Calculated properties

compound & symmetry & case & theory & lattice constant a [Å] & lattice constant c [Å] & density [g/cm³] & mean distance to the nearest neighbour [Å] & shortest distance from Ga to its first shell of neighbours [Å] & longest distance from Ga to its first shell of neighbours [Å] \\
\hline
Ga$_{3}$P$_{2}$Sb & #156 & -2% (0001) biaxial strain & DFT-r2SCAN & 3.932 & 9.958 & 4.892 & 2.389 & 2.341 & 2.639 \\